Simulation summary

Compound; Space group; Case; Functional; Formation energy [eV/atom]
TiSi3O8; P-3m1; P3m1 order with 20% unlike pairs; PBEsol; -2.8